| Compound | Case | Theory | Remark | Result |
|---|---|---|---|---|
| densified a-SiO<sub>2</sub> | one N2 molecule, passing through a ring of 7 Si and 7 O at one periodic cell's bottleneck, centred 1.93 Å from the nearest atom of the undisturbed structure, closest contact 2.45 Å between N of the gas and O of the glass | transition-state theory on r²SCAN+rVV10 | not checked against measurements; the glass is a bond-switching model; uncertain by an order of magnitude or more; a real film may be far more permeable | log10 P at 25 °C for that cell (dilute-gas permeability P in mol/(m·s·Pa)) -50.9; log10 P at 200 °C for that cell (dilute-gas permeability P in mol/(m·s·Pa)) -37.8; log10 P at 400 °C for that cell (dilute-gas permeability P in mol/(m·s·Pa)) -31.1; log10 P at 900 °C for that cell (dilute-gas permeability P in mol/(m·s·Pa)) -24.3 |
| porous low-k organosilicate glass (SiCOH) with two methyl groups per three Si atoms (simulated as Si<sub>27</sub>C<sub>18</sub>O<sub>45</sub>H<sub>54</sub>) | one HCl molecule | transition-state theory on rev-vdW-DF2 on r²SCAN+rVV10 geometries | not checked against measurements; the glass is a bond-switching model; uncertain by an order of magnitude or more; a real film may be far more permeable; in some cells a lower path may be missing, or the top is approximate, as no saddle converged, or the gas only turns or shifts at the saddle | log10 permeability in mol/(m s Pa) at 200 °C (dilute-gas limit, median of 5 cells) -11.2; log10 permeability in mol/(m s Pa) at 400 °C (dilute-gas limit, median of 5 cells) -11.7 |